| Crystal | Symmetry | Case | Theory | Calculated energy gap [eV] | lab value |
|---|---|---|---|---|---|
| Ta$_{3}$WAs$_{4}$ | Cc, no. 9 | - | BLYP | 0.0 | - |
| C$_{6}$H$_{10}$INO$_{2}$ | P$\bar{1}$, no. 2 | at p = 2 GPa | DD-r2SCANH | 6.4 | - |
| InGaS$_{2}$Se | Cm, no. 8 | - | HSE06 | 1.4 | - |
| Ga$_{3}$Al$_{2}$P$_{3}$As$_{2}$ | R3m, no. 160 | cell parameters taken from In$_{3}$Al$_{2}$P$_{3}$As$_{2}$ | HSE06 | 1.2 | - |
| C4H3Cl2NS | P21/c | at 6 GPa | TASK | 3.3 | - |
| SnIBr2 | C2/m | -1% biaxial strain in the (001) plane | GW (G₀W₀@r2SCAN) | 4.2 | - |
| Zn$_{4}$Sn$_{3}$SiP$_{8}$ | C2, no. 5 | +2.4% (001) biaxial strain, out-of-plane dimension fixed | HSE06 | 1.7 | - |
| YS2 | C2/m | on the lattice of LuS2 | WC | 1.6 | - |
| Ta$_{2}$TiNb$_{12}$ | I4/m, no. 87 | - | PBEsol | 0.0 | - |
| TaS$_{2}$ | Fmm2, no. 42 | cell parameters taken from TaSe$_{2}$ | HSE12 | 0.0 | - |
| C$_{4}$S$_{6}$ | P2$_{1}$/c, no. 14 | ε$_{biax}$ = -1% in the (010) plane | HSE06+D3 | 2.5 | - |
| AgGaS$_{2}$ | P3m1, no. 156 | under uniaxial strain of +3% in the [11$\bar{2}$0] direction | QSGW | 2.0 | unstrained AgGaS2 (chalcopyrite, I-42d): band gap 2.73 eV (300 K) |